r²SCAN+U run on monoclinic WZn2O4 [C2/c, monoclinic], (1 1 0)-oriented surface, outermost layer Zn, subsurface O finished: specific surface energy = 0.65 J m-2
r²SCAN run on tetragonal ZnPt2PdMg2Sc2 [P-4m2, tetragonal], (0 0 1)-oriented surface, outermost layer a half-occupied layer of PtZn, subsurface ScMg finished: work function Φ = 3.90 eV
HSE06 run on Sr3Mg2Cu2As4 [P-3m1], C on As's site, site 2d at 1/3 2/3 0.61 finished: acceptor ionization energy (0/1−) = 0.02 eV, charge-state transition level (0/1−) under the CBM = 0.98 eV
r²SCAN+rVV10 run on PrAuSb2 [P4/nmm], (112) surface, ending in Sb over Pr2Au2Sb2 finished: Sb surface-atom displacement along the outward normal, referenced to the slab center = 0.23 Å
HSE06 run on cubic BAs [F-43m], Si on B's site next to Si on B's site (remark: shallow levels aren't counted) finished: highest stable charge state q_max = 2 e, lowest charge at which the defect is stable = 0 e
r²SCAN with HSE06 band edges run on tetragonal GaZn2PN4 [I-4, tetragonal], Li_{Zn} center, equilibrated with the material's decomposition phases, lattice site 2c (0, 0.5, 0.25) (remark: further charges may be stable) finished: formation energy in the 0 charge state with the Fermi level at the valence band maximum = 2.21 eV, formation energy in the -1 charge state with the Fermi level at the valence band maximum = 2.75 eV
r²SCAN run on Y4Pd3Ge [Pmm2], (011) surface, ending in Pd over Pd, Y, Y and Ge and, on the other side, ending in Y over Y, Pd and Ge finished: mean E_surf = 1.51 J m-2, isotropic part of the mean tensile surface stress = 0.8 N/m
HSE06 run on monoclinic ZrO2 [P21/c, monoclinic], (La_{Zr} + V_{O}) complex finished: E_b (positive if bound) for (La_{Zr}–V_{O})^{2+} from La_{Zr}^{0} + V_{O}^{2+} = 0.56 eV, E_b (positive if bound) for (La_{Zr}–V_{O})^{1+} from La_{Zr}^{1-} + V_{O}^{2+} = 1.05 eV, E_b (positive if bound) for (La_{Zr}–V_{O})^{0} from La_{Zr}^{1-} + V_{O}^{1+} = 0.77 eV, E_b (positive if bound) for (La_{Zr}–V_{O})^{1-} from La_{Zr}^{1-} + V_{O}^{0} = 0.28 eV, E_b (positive if bound) for (La_{Zr}–V_{O})^{2-} from La_{Zr}^{1-} + V_{O}^{1-} = 0.13 eV